Compound & System & Functional & Remark & Result \\
\hline
initially bare monoclinic ZrO2(-111), after adsorbing 3.0 HCl per nm² & reaction HCl(g) → HCl(surface, split or whole), 1.33 nm² cell & rev-vdW-DF2//r2SCAN+rVV10 & not checked against measurements & coverage-averaged reaction energy, 0 → this coverage -1.69 eV; coverage-averaged reaction energy, 1.5 nm⁻² → this coverage -1.52 eV \\
Al(CH3)3* dissociation into Al(CH3)2* and CH3* on Rh(111) & - & harmonic transition-state theory on optB88-vdW//rev-vdW-DF2 & the same calculation in rev-vdW-DF2 missed its lab check on barriers & log10 of the rate constant of the forward reaction in s⁻¹ at 200 °C 12.2; log10 of the rate constant of the forward reaction in s⁻¹ at 300 °C 12.2; log10 of the rate constant of the forward reaction in s⁻¹ at 400 °C 12.2; common logarithm of the rate constant of the back reaction in s⁻¹ per site, at 300 °C and unit coverages 10.3; log10 of the reactive sticking coefficient at 300 °C 0.0 \\
gaseous ZrCl4(CO)⁻ & doublet, anion of: carbonyltetrachlorozirconium & ωB97X-D3(BJ) & - & Hirshfeld partial charge on zirconium 0.39 e; least positive chlorine partial atomic charge (Hirshfeld) -0.34 e; most positive chlorine Hirshfeld atomic charge -0.29 e; Hirshfeld charge on the CO ligand -0.16 e; Hirshfeld ρs(Zr) 0.47; lowest Hirshfeld spin population (Nα − Nβ) on one Cl atom 0.02 \\
GaN(10-10) with adsorbed NH2 (one per top Ga) and H (one per top N) & reaction N-GaMe2* + NH3 → N-GaMe(NH2)* + CH4 (co-reactant's ligand exchange; following N-H* + GaMe3 → N-GaMe2* + CH4; the grafted Ga is bonded to one N and one NH2 of the surface), 0.99 nm² surface cell & r2SCAN+rVV10 & this method missed its lab check on barriers & activation energy from the adsorbed state 2.04 eV; transition-state energy relative to the separated reactants 1.56 eV; Eb,rev referenced to the adsorbed products 1.92 eV \\
amorphous In-Ga oxide (In:Ga = 1:1) & O atom (bonded to 1 In and 2 Ga; 3.42 Å from the defect) (the lower in coupling of 2 such) at interstitial H (charge +1; as a hydroxyl; nearest metals In at 2.6 Å, In at 2.7 Å, In at 2.7 Å, In at 3.0 Å and Ga at 3.0 Å) & HSE06 on r2SCAN geometries & such values missed their lab check; a learned potential made the glass; includes a lasting rearrangement of the glass & ¹⁷O C_Q 4.65 MHz \\
hydroxylated monoclinic HfO2(-111) surface (2.3 terminal OH/nm², 2.3 bridging OH/nm²) & O atom (in ClOS; bonded to S, and to Hf of the surface) of reacted SOCl2 (split into ClOS (on Hf and O) and Cl (on Hf)), surface concentration Γ = 0.76 nm⁻² & r2SCAN+rVV10 & other products may be lower & length of the O–S bond 1.47 Å; O–Hf bond length to the surface 2.42 Å; z coordinate relative to the highest non-hydrogen atom of the slab without adsorbate 0.5 Å \\
SiCl2N(CH3)2* → N(CH3)2* + SiCl2* step on the Si-terminated ZrSi2(021) slab (bulk axes ordered c < a < b) & - & harmonic transition-state theory on rev-vdW-DF2 & this method missed its lab check on barriers & log10 of the rate constant of the forward reaction in s⁻¹ at 200 °C 6.8; log10 of the rate constant of the forward reaction in s⁻¹ at 300 °C 7.8; log10 of the rate constant of the forward reaction in s⁻¹ at 400 °C 8.5; common logarithm of the rate constant of the back reaction in s⁻¹ per site, at 300 °C and unit coverages 3.6 \\
β-Si3N4(0001) with 6.0 NH2 and 6.0 NH per nm² & reaction Hf-N-H* + AlMe3 → Hf-N-AlMe2* + CH4 (next cycle's ligand exchange; following N-H* + HfCl4 → N-HfCl3* + HCl and then N-HfCl3* + NH3 → N-HfCl2(NH2)* + HCl and then N-HfCl2(NH2)* + NH3 → N-HfCl(NH2)2* + HCl and then N-HfCl(NH2)2* + NH3 → N-Hf(NH2)3* + HCl; the grafted Hf is bonded to one N and two NH2 of the surface), 1.50 nm² cell & transition-state theory on ωB97M-V//r2SCAN+rVV10 & r2SCAN+rVV10 missed its lab check on barriers & log10 of the surface reaction rate constant in s⁻¹, starting from the adsorbed state, at 100 °C -5.2; log10 of the surface reaction rate constant in s⁻¹, starting from the adsorbed state, at 200 °C -1.5; log10 of the surface reaction rate constant in s⁻¹, starting from the adsorbed state, at 300 °C 1.0; log10 of the surface reaction rate constant in s⁻¹, starting from the adsorbed state, at 400 °C 2.7 \\